Computed values

Formula & Case & Method & Remark & Result \\
\hline
the reaction Al(CH3CH(CH2)CH3)3Cl* + RhCl2* → Al(CH3CH(CH2)CH3)2Cl* + Rh(CH3CH(CH2)CH3)Cl2* on Al/Rh-terminated RhAl(110) & - & RPBE//rev-vdW-DF2 & a much lower path may exist; further bonds break past the saddle & energy barrier measured from the isolated adsorbed reactants 1.31 eV \\
asymmetric 50° ($\bar{3}$ 0 1)/($\bar{5}$ $\bar{1}$ 8) interface in a bicrystal of C11b WSi$_2$ & - & r2SCAN & not checked against measurements; a lower structure may exist & excess energy of the grain boundary per unit area 2.32 J/m2 \\
bare Si(100), with buckled dimers (p(2×2)) & N atom (bonded to 2 N) of intact adsorbed benzotriazole, coverage 0.85 per nm² & r2SCAN ΔSCF on r2SCAN+rVV10 geometries & not checked against measurements & initial-state part of the N 1s shift (relative to N bonded to 2 N in gaseous benzotriazole) 1.87 eV \\
metathesis reaction RhF$_6$ + Al(CH$_3$)$_2$Cl → RhClF$_5$ + Al(CH$_3$)$_2$F in the gas phase & - & r2SCAN-D4//ωB97X-D3(BJ) & not checked against measurements & ΔH$_{rxn}$ at 298 K -52.0 kJ mol⁻¹ \\
reaction in which water breaks the Ge-H bond of aqueous Ge(OH)$_3$-H & associative reaction in pure water with 3 more waters included explicitly & ωB97M-V/SMD//B3LYP-D4 & this method missed its lab check; in ωB97M-V/SMD it lies below a neighboring minimum, so is no barrier from that side & Gibbs energy change at 25 °C on going from the separated reactants to transition state 1 (Ge-O formation accompanied by 2 H transfers) 77.9 kJ mol⁻¹ \\
initially clean Ru(0001) after adsorption of 23.8 O atoms per nm² & periodic surface cell, 0.76 nm² in area & r2SCAN+rVV10 & a rebuilt layer, which a real surface needn't reach; r2SCAN+rVV10's magnetism here may be an artefact & number of cleaved back bonds in the supercell 30 \\
aqueous-phase [VO(C$_6$H$_7$O$_7$)(OH)(H$_2$O)]+ & distorted octahedral, singlet, ligand bound by 1 alcohol O and 2 carboxyl O, protonated at carboxyl O ×3; ligand, in any protonation state: citrate & ωB97M-V/SMD//B3LYP-D4 with no outer waters & - & Wiberg bond order from V to the ligand's alcohol O 0.88; min. Wiberg BO for V–O(carboxyl) 0.13; greatest Wiberg BO of any V–O(carboxy) bond 0.30; V–O(oxo) WBI 2.13; Wiberg index for the vanadium–hydroxide bond 1.01; WBI(V–OH₂) 0.34 \\
F-43m SiGe host with thallium incorporated at 3.12% of the silicon lattice positions (7.3×10²⁰ cm⁻³) & non-SOC calculation, ordered alloy host at its undoped r2SCAN lattice constants, periodic neutral impurity array & TASK on r2SCAN geometries & not checked against measurements & rms hole–defect scattering matrix element of the dopant multiplied by supercell volume Ω, for q = 0.57 Å⁻¹ at 0.34 eV from the valence band maximum 150 eV Å³ \\
an isolated pair of neutral Ir and Hg atoms & lowest electronic state found, the interaction energy over the bare nuclei's repulsion & scalar-relativistic r2SCAN & not checked against measurements & interatomic screening function at 0.45 Å separation 0.0409; interatomic screening function at 0.5 Å separation 0.0315; interatomic screening function at 0.6 Å separation 0.0196; interatomic screening function at 0.7 Å separation 0.0127; interatomic screening function at 0.8 Å separation 0.00847; interatomic screening function at 0.9 Å separation 0.00573 \\
amorphous In-Ga-Zn-O (In:Ga:Zn = 2:1:1) & In atom (with a share of the trapped electrons; neighbours O at 2.17, 2.30, 2.33, 2.36 and 2.43 Å; nearest metal Ga at 2.76 Å; 2.96 Å from the defect) at interstitial H (charge -1; as a hydroxyl; nearest metals Zn at 2.5 Å, Ga at 2.8 Å, In at 2.8 Å, In at 3.0 Å and In at 3.0 Å) & r2SCAN & a learned potential made the glass; it may ionize in a larger cell; metals trap two of the electrons, and in HSE06 such forms are almost never as stable as charge +1 & increase in s-electron count within the atomic sphere relative to the same atom without the defect 0.08 \\
Al(N(CH$_3$)$_2$)I* → Al(N(CH$_3$)$_2$)* + I* on Al-terminated Al$_3$Ta(110) & - & harmonic transition-state theory on optB88-vdW//rev-vdW-DF2 & the same calculation in rev-vdW-DF2 missed its lab check on barriers & log10 of the forward rate constant in s⁻¹ at 200 °C 5.4; log10 of the forward rate constant in s⁻¹ at 300 °C 6.6; log10 of the forward rate constant in s⁻¹ at 400 °C 7.4; log10(k$_{rev}$/s⁻¹) at 300 °C, per site at unit coverages 12.3 \\
the reaction HBr* → Br* + H* on Mo(110) & - & optB88-vdW//rev-vdW-DF2 & the same calculation in rev-vdW-DF2 missed its lab check; the saddle is mainly another motion than the bond's breaking & E$_{TS}$ − E$_{IS}$, with the adsorbed reactant as initial state 0.06 eV; transition-state level on the energy profile, with the gas-phase reactant as zero -0.45 eV \\